Calculated properties

[r²SCAN+rVV10] MoRh3Al2 (P4/mmm): formation energy = -0.80 eV per atom
[HISS] Cs2SnBrI3 (No. 71): electron effective mass = 0.17 mₑ
[DFT (PBEsol)] Zr6N2O (No. 58): formation energy = -1.53 eV per atom
[DFT (PBEsol)] MgZn3SSe3(010) slab (No. 8), film 10.0 angstroms in thickness: theoretical E_g (direct) = 2.239 eV
[r2SCAN meta-GGA] NiNbGe2 (P4/nmm), (100) surface, 11.0 Å film: magnetic moment = 0.17 μ_B/atom
[DSH] wolframite InTaO4 (P2/c): theoretical width of the largest electronic gap close to E_F = 6.386 eV, theoretical gap between the highest occupied and lowest unoccupied levels = 6.386 eV
[MS-PBEl] PtSi (I4/mcm), (100) surface, 8.2 Å film: work function Φ = 4.58 eV; vs expt.: PtSi (Pnma): work function = 4.97 eV
[MS-B86bl] Ta8Sn (I4/mmm), (110) surface, 20.8 Å film: electronic density of states near the Fermi level (within about 0.2 eV) = 1.062 states/eV per atom
[r2SCAN meta-GGA] Ga5Al7 (No. 12), neutral gallium-on-aluminum antisite (next to 7 Al and 5 Ga), 36-atom supercell: average outward relaxation of the first-neighbor shell around the defect = 0.015 Å, maximum host-atom displacement Δr_max = 0.090 Å
[HSE06 hybrid DFT] Al2Ge2O7 (P21/c): theoretical E_g (direct) = 5.418 eV
[SCAN+rVV10] MnFe6Al5 (No. 65) (remark: doubtful): electronic density of states near the Fermi level (within about 0.4 eV) = 0.782 states/eV per atom, degree of spin polarisation around E_F = -35.15 %, largest local magnetic moment (spin contribution) = 2.518 Bohr magnetons
[r²SCAN+D3(BJ)] Ti3S4Se2 (P3m1), As substituting for Se (site 2 of 2), 1 in 8: substitutional energy = 1.75 eV
[HSE06 hybrid DFT] TiIr2Ga (No. 139): theoretical band gap E_g = 0.00 eV
[r2SCAN meta-GGA] hcp aluminum(10-11) slab (No. 194), film 19.6 angstroms in thickness: work function Φ = 4.14 eV; vs expt.: Al (Fm-3m): work function = 4.1 eV (metal in Al-SiO2-Si contact)
[HSE06 hybrid DFT] InAl5N3As3 (No. 8), germanium-on-arsenic substitution (site 2 of 3), substitution level 1/9: theoretical gap between the highest occupied and lowest unoccupied levels = 0.000 eV
[r2SCAN meta-GGA] SrPt2In2 (No. 2): length of lattice vector a = 4.604 Å, b = 4.874 Å, lattice parameter c = 10.47 Å
[HSE03] Fe9AlGa2 (No. 164): volume = 13.0 Å³ per atom
[PBEsol+D3(BJ)] La2GeI2 (R-3m), sheet, 1 layer: cleaving energy = 0.50 J/m2
[HSE06 hybrid DFT] strontium metatantalate (SrTa2O6) (No. 62), indium-on-strontium substitution, substitution level 1/4: theoretical width of the largest electronic gap close to E_F = 2.418 eV, theoretical gap between the highest occupied and lowest unoccupied levels = 0.792 eV; vs expt.: undoped SrTa2O6 (orthorhombic, Pnma): band gap = 4.4 eV
[optB88-vdW] MoSi7C8 (No. 119), antimony-on-silicon substitution (site 1 of 2), substitution level 1/14: electronic density of states near the Fermi level (within about 0.4 eV) = 0.281 states/eV per atom, net spin magnetization integrated over the cell = 0.001 Bohr magnetons, largest local magnetic moment (spin contribution) = 0.001 Bohr magnetons
[rev-vdW-DF2] Hf2Ta2S3Se5 (No. 6), nanosheet, layer count 1: formation energy = -1.11 eV per atom
[DFT-LDA] SrCdSbBr (No. 166), selenium-on-antimony substitution, substitution level 1/8 (remark: doubtful): net spin magnetization integrated over the cell = 0.417 Bohr magnetons, largest local magnetic moment (spin contribution) = 0.047 Bohr magnetons
[DFT (PBEsol)] CaGa2Sn (No. 62): bulk modulus K = 44 GPa
[r2SCAN meta-GGA] WZn6 (Fm-3m), Mo substituting for W, 1 in 4: electronic density of states near the Fermi level (within about 0.4 eV) = 0.509 states/eV per atom